Calculated properties

r2SCAN predicts that FeCoGaGe (F-43m) has a calculated band gap of 0.00 eV.
r²SCAN+rVV10 gives monoclinic Li2PbTeO6 (C2) a modulus of elasticity in shear of 36.7 GPa and a modulus of elasticity in tension of 95.8 GPa.